Simulation summary

antipolar orthorhombic (Pbca) ZrO2 with Y on 6.25% of the cation sites, Ga on 6.25% of the cation sites and compensating vacancies on 3.12% of the O sites, stress-free, one quasi-random Zr28Y2Ga2O62 cell / r2SCAN (remark: not checked against measurements) / energy relative to the polar o-phase (Pca2_1): 7.2 meV per formula unit
Cu substituting for Co at the B20 CoSi(001)/Ti-terminated TiN(111) coincidence interface, 1 solute per 1.15 nm², 6:15 surface unit cell match, twist angle 0°, TiN strain 1.5% and -2.4% / r2SCAN (remark: this method missed its lab check; an idealized interface, with no sites tried inside the TiN; the host has moments that may be an artifact; the interface was relaxed in a higher electronic state; the conductor would break within itself first) / Rice-Wang change in cleavage work per impurity atom (negative when embrittling), impurity left on the TiN side of the cleaved interface: 1.04 eV / change in interfacial work of separation ΔW_sep per area, solute on the TiN side after fracture: 0.14 J m-2
gaseous ZnEt2(OH2), name: aquadiethylzinc / ωB97X-D3(BJ) / charge on the Zn atom from Hirshfeld population analysis (HPA): 0.43 e / Hirshfeld charge q(Et) of each ethyl ligand: -0.27 e / Hirshfeld charge on the aqua ligand: 0.12 e
interstitial O2 molecule in a-InGaZnO of composition In:Ga:Zn = 2:3:1, EF = EC, O2 gas reference / DD-PBE0 (remark: a learned potential made the glass; not checked against measurements, and a related check on crystals missed; without dispersion) / s.d. of the q = 0 defect formation energy (DFE) among sites next to voids: 0.40 eV / s.d. of the q = -1 defect formation energy (DFE) among sites next to voids: 0.37 eV / s.d. of the q = -2 defect formation energy (DFE) among sites next to voids: 0.29 eV
Si–H bond-breaking reaction of the model silicon cluster SiH(SiH3)2-H with OH⁻ in water, 1 further explicit water, etchant at 1 mol/L, associative path / LC-ωPBE-D3(BJ)/SMD//B3LYP-D4 (remark: this method missed its lab check; with so few waters the separated reactants lie too high, so the etchant seems too reactive) / ΔG‡(25 °C, largest rise from reactants or any earlier minimum): 48.4 kJ mol⁻¹ / log₁₀(k_TST/s⁻¹) per bond (25 °C, [etchant] = 1 M): 4.3
diamond cubic Si, pair made of an arsenic substitutional and the carbon interstitial, charge -1, Cs symmetry, local vibrational mode: the 2nd highest of 2, mainly a stretch of As-C / r2SCAN / fractional contribution of the defect's carbon atom to the kinetic energy of the mode: 0.85 / fractional contribution to the mode kinetic energy from a Si neighbour 1.82 Å away from the C of the defect: 0.07 / fraction of the mode's kinetic energy on one As atom 1.88 Å from the defect C atom: 0.06 / angular deviation from ⟨100⟩ of the motion of the carbon atom in the defect: 7 °
Ca1 Zn5 (space group P6/mmm), (10-11)-oriented single crystal, current direction [-12-10], completely diffuse boundary scattering at the surfaces / r2SCAN + a Boltzmann size-effect model (remark: not checked against measurements; its bulk resistivity comes from a calculation that missed its lab check) / ρ_film (5 nm, 295 K): 23.0 μΩ·cm / ρ_film (10 nm, 295 K): 18.9 μΩ·cm / ρ_film (20 nm, 295 K): 16.6 μΩ·cm
isolated neutral Mo–Ru atom pair, energy: CM frame, scattering: classical, potential: repulsive part, state: lowest found / scalar-relativistic LDA (remark: not checked against measurements) / momentum-transfer cross section at 100 eV: 4.33 Å² / momentum-transfer cross section at 300 eV: 2.95 Å² / momentum-transfer cross section at 1000 eV: 1.76 Å² / momentum-transfer cross section at 3000 eV: 0.940 Å²
amorphous In-Zn oxide (In:Zn = 1:1), Zn atom (bonded to 5 O at 1.93 to 2.27 Å), defect-free, quenched sample 3 / LAK on r2SCAN geometries (remark: such values missed their lab check; a learned potential made the glass) / ⁶⁷Zn quadrupolar coupling constant C_Q: -10.0 MHz
gas-phase dissociative ionization e⁻ + ZnMe(NCO) → ZnMe⁺ + NCO + 2 e⁻ / ωB97M-V//ωB97X-D3(BJ) (remark: not checked against measurements) / thermochemical threshold Eth(0 K): 11.85 eV
polar orthorhombic (Pca21) Hf0.5Zr0.5O2 with Si on 6.25% of the cation sites, (111) film, 0% biaxial strain, one Hf15Zr15Si2O64 SQS, lowest-barrier unconstrained switching path found, 32 f.u. / r2SCAN+rVV10 / transition-state cell volume normalised by the number of cation sites: 33.41 Å^3 / calculated bandgap energy (at the transition state): 4.58 eV
gaseous SnClBr3⁺, doublet, cation of: tribromochlorotin / ωB97X-D3(BJ) / widest angle at tin between Sn–Br and Sn–Cl bonds: 120 °
reaction Al(Me-amd)(CH3)* → Al(Me-amd)* + CH3* on Ru(0001), Me-amd: N,N'-dimethylacetamidinate / r2SCAN+rVV10//rev-vdW-DF2 (remark: this method puts whole depositions too far uphill) / energy change of the surface reaction, each species adsorbed on its own: 0.02 eV
clean silicon (001) surface with a 2×1 reconstruction, reaction SiH4(g) → SiH3* + H* (dissociative adsorption; SiH3 goes to the Si atom and H to the Ga atom) at the two atoms of one dimer (bare Si and bare Ga), in-plane supercell area 2.36 nm² / r2SCAN+rVV10 / d(Si–Si) at the TS (bond formed): 2.70 Å / TS distance between the H and Ga atoms that become bonded: 1.65 Å / R(Si-H) in the transition-state geometry, bond broken: 1.77 Å / lower bound on ν_imag at the transition state: 259 1/cm
Cl on O's site in a stack of monoclinic HfO2(010) between W(110) electrodes, 1.9 Å from the electrode's outer plane at interface 1, at a site bonded to 1 Hf + 2 W, 9.4×10¹³ per cm² / PBEsol (remark: one site in one model; includes another atom's leaving its site) / Bader electron transfer from the defect to the electrode: 0.26 / net atomic charge of Cl from Bader analysis: -0.75 e
O vacancy with 2 Al in place of 2 Hf beside it near the interface of monoclinic HfO2(001) on amorphous SiO2, 0.7 Å from interface 1, on the monoclinic HfO2 side / r2SCAN (remark: one site in one model; a metastable level in HSE06; the same calculation in HSE06 missed its lab check) / (+2/+1) charge transition level above the VBM of monoclinic HfO2: 0.40 eV / (+1/0) charge transition level above the VBM of monoclinic HfO2: 0.56 eV / (-1/-2) charge transition level above the VBM of monoclinic HfO2: 4.19 eV